Computed values

When an unsupported (101) nanosheet comprising 6 cationic layers of t-HfO₂ (P42/nmc) (indexed on a 3.6 × 3.6 × 5.2 Å cell, bare, doped with 2 Lu for Hf and 1 O vacancy per 45 Å² cell, dopants in the second cation layer) is calculated with r2SCAN+rVV10 (remark: this method missed its lab check; the doped film is only metastable; includes the doped film's leaving its phase with the dopants in the middle), the segregation energy from the film's middle (negative if favorable) is -0.143 eV per Lu.